First-principles data

We ran LDA on AgCuNi3Ca in No. 38 and found that its electronic DOS in a window of about ±0.4 eV centered on the Fermi energy is 1.091 states/eV per atom.